1. the aqueous oxidation of the Ge-Si bond of GeH(SiH3)(OH)-SiH3 (a cluster model of SiGe) by H2O2 with F⁻, 3 further explicit waters, etchant at 1 mol/L, its parts already together, multistep oxidation: ωB97M-V/SMD//B3LYP-D4 (remark: this method missed its lab check; ωB97M-V's barriers for Ge and SiGe are far above those from measured etch rates) ΔG‡ at 25 °C (maximum rise in G from the reactants or any prior minimum) 90.1 kJ/mol, per-bond log10 TST rate (rate in s⁻¹) for 1 M preassociated etchant at T = 25 °C -3.0
2. reaction of H₃PO₄ with Hf(OH)₃–OHf(OH)₃ (model compound for HfO₂) that cleaves the Hf–O linkage in aqueous solution, etchant at 1 mol/L, no additional explicit waters, path with prior binding of the new group to the metal: PBE0-D3(BJ)/SMD//B3LYP-D4 (remark: this method missed its lab check; the metal has fewer neighbors than in many solids, so may react far more easily than its film; the metal may hold too few waters; ωB97M-V's barriers on metals are below measured ones; forms with a further bridge, which can be much lower, were left out) Gibbs free energy barrier at 25 °C (largest rise from the reactants or any preceding minimum, including off-path minima) 60.2 kJ/mol, base-10 logarithm of the per-bond Eyring rate in s⁻¹ at 25 °C and an etchant concentration of 1 mol L⁻¹ 2.3
3. aqueous oxidation of the Ge-H bond of GeH₂(GeH₃)-H (a germanium cluster model) by H₂O₂ with NH₃, 1 mol dm⁻³ preassociated etchant, 3 further water molecules treated explicitly, oxidation in one elementary step: ωB97M-V/SMD//B3LYP-D4 (remark: this method missed its lab check; B3LYP-D4 and ωB97M-V disagree, so the saddle may be misplaced; probably too high, as this functional overestimates saddles with a long O-O bond; ωB97M-V's barriers for Ge and SiGe are far above those from measured etch rates) ΔG‡ at 25 °C (maximum rise in G from the reactants or any prior minimum) 160.1 kJ/mol, per-bond log10 TST rate (rate in s⁻¹) for 1 M preassociated etchant at T = 25 °C -15.3
4. aqueous cleavage of the Si-H bond of Si(OH)-H on an edge of a ten-atom cage cut from silicon and capped with H, as on a (100) face (a cluster model of silicon) by HF2⁻ with NH4⁺, microsolvated by 3 additional H2O, c(preassociated etchant) = 1 mol/L, competing associative path, not the lowest path found: ωB97M-V/C-PCM//B3LYP-D4 (remark: this method missed its lab check; rough, as a constrained structure stands in for a saddle) ΔG‡ at 25 °C (maximum rise in G from the reactants or any prior minimum) 101.4 kJ/mol